Calculated properties

Task: estimate the PBE0-D3(BJ)//ωB97X-D3(BJ) result for the gas-phase protolysis Pt(MeCp)(CH3)3 + CH3SH → Pt(CH3S)(MeCp)(CH3)2 + CH4 (remark: the same calculation in ωB97M-V missed its lab check on activation energies).
Answer: H(TS) − H(separated reactants) at 298 K on the singlet (S = 0) surface 111.2 kJ/mol

Task: estimate the DFT (r2SCAN) result for a Zn atom (neighbours O at 1.90, 1.94 and 2.14 Å; H at 1.62 Å; nearest metal Ga at 3.05 Å; 1.62 Å from the defect) at interstitial H (charge -1; as H on metal; nearest metals Zn at 1.6 Å, In at 1.9 Å, Zn at 2.5 Å, Ga at 3.5 Å and Ga at 3.5 Å) in non-crystalline InGaZnO4 (remark: such values missed their lab check; a learned potential made the glass; usually not the lowest form at this charge).
Answer: ⁶⁷Zn quadrupolar coupling constant C_Q 28.5 MHz and quadrupole asymmetry parameter η 0.61

Task: estimate the PBEsol on r²SCAN geometries result for Zn at the Si position (Zn(Si)) in hexagonal Pd2Si (palladium silicide) (P-62m) (the lowest of the inequivalent sites, rich limits set by the pure elements or spontaneous vacancies, ignoring other compounds) (remark: not checked against measurements).
Answer: dissolution energy of Zn from bulk Zn (Pd-rich) -1.46 eV and dissolution energy of Zn from bulk Zn (Si-rich) 0.83 eV

Task: estimate the DFT (r2SCAN) result for an O atom (bonded to 1 In and 2 Zn; 3.74 Å from the defect) at an O vacancy (charge 0; the missing O was bonded to 1 In and 2 Zn; nearest metals Zn at 1.4 Å, Zn at 1.7 Å, In at 1.9 Å, Zn at 3.4 Å and Zn at 3.5 Å) in amorphous In-Zn mixed oxide with a molar In-to-Zn ratio of 1:1 (remark: such values missed their lab check; a learned potential made the glass).
Answer: C_Q(¹⁷O) 4.83 MHz and quadrupole asymmetry parameter η 0.21

Task: estimate the hybrid DFT (HSE06) result for interstitial H in amorphous In-Ge oxide (In:Ge = 5:1) (155-atom sample no. 3) (remark: a learned potential made the glass; the activation energy is too high, to judge by measurements on In-Ga-Zn oxides).
Answer: long-range migration barrier from the lowest-energy site, charge state +1 1.24 eV

Q: What does DFT (r2SCAN) give for O on N's site next to Si on B's site in h-BN (P63/mmc) (at the measured lattice, charge -2)?
A: The net atomic charge from Bader analysis for one N atom 3.6 Å from the center of the defect is -2.20 e, the net atomic charge from Bader analysis for one N atom 3.7 Å from the center of the defect is -2.21 e, the net atomic charge from Bader analysis for one N atom 3.8 Å from the center of the defect is -2.20 e and the N Bader charge averaged over 2 atoms located 3.9 Å from the center of the defect is -2.21 e.

Q: What does PBEsol with a finer k-mesh on r²SCAN+rVV10 geometries give for a shorted metal-ferroelectric-metal structure of Pca2_1 Hf0.5Zr0.5O2(001) with Mo-terminated MoN(0001) as top and bottom electrodes (8 cation planes thick, ordered alloy, NiAs-type MoN strained to fit the film, abrupt single-domain model, polarization counted from cubic fluorite) (remark: the same calculation in r2SCAN+rVV10 missed its lab check; the electrode is strained by up to 8.1%; includes any change in the interface's bonding)?
A: The electron barrier change ΔΦn upon polarization switching (away from the electrode minus toward it) is -0.89 eV.

Task: estimate the PBEsol on HSE06 geometries result for vanadium at the Al position in alpha-aluminum oxide (charge -1, spin 3/2, about C3 symmetry, nucleus: Al with 6 O at 1.84 to 2.01 Å, 2.78 Å from the atom with the most spin, mean of 3 alike).
Answer: ²⁷Al nuclear quadrupole coupling constant (NQCC) 1.58 MHz and net unpaired spin inside the atomic Voronoi polyhedron 0.008 electrons

Q: What does PBEsol at r²SCAN's lattice give for Mg on Si's site next to Ti on Si's site in 4H-SiC (P63mc) (4H polytype, charge -1, C1 symmetry, local vibrational mode: the 3rd highest of 4, mostly of atoms other than the defect's Mg, in a phonon gap) (remark: its lab check passed, but had no case like this)?
A: The harmonic wavenumber is 660 cm-1.

Q: What does rev-vdW-DF2//r²SCAN+rVV10 give for the reaction HCl(g) → Cl(surface) + 1/2 H2(g) on Co(0001) slab, initially bare, with Cl surface coverage of 6.3 atoms per square nanometre (0.63 nm² cell) (remark: r2SCAN+rVV10 missed its lab check)?
A: The mean reaction energy between zero coverage and this coverage is -1.49 eV.

Q: What does r²SCAN+rVV10 give for the reaction Al-O + NH3 → Al-NH2 + H-O of one molecule with one Al-O bond in glassy LaAlO3 (at one 1.78 Å bond picked for a low transition state and for a low product, with the attacked Al bonded to 4 O, and the leaving O to 3 Al and 1 La at angles of 91°, 92° and 175° to the bond) (remark: a learned potential made the glass; other bonds change too)?
A: The ΔZPE‡ relative to the separated gas molecule and glass host is 0.02 eV and the ZPVE contribution to the reaction energy ΔEr (w.r.t. the gas-phase reactant and guest-free glass) is 0.10 eV.

Task: estimate the DD-RSH-CAM result for Sn on As's site in luzonite Ga3AlAs4 (P-43m) (an ordered alloy).
Answer: nearest-neighbour Sn–Ga distance, charge state +1 2.60 Å, off-center displacement of Sn (charge state +1) 0.06 Å, nearest-neighbour Sn–Ga distance, charge state 0 2.57 Å, off-center displacement of Sn (charge state 0) 0.08 Å, nearest-neighbour Sn–Ga distance, charge state -1 2.55 Å and off-center displacement of Sn (charge state -1) 0.02 Å